Simulation summary

When Ta$_{3}$NbAs$_{4}$P$_{4}$ (No. 1) is calculated with r2SCAN, the mean interatomic distance between tantalum and its 11 nearest neighbouring atoms is 2.799 Å.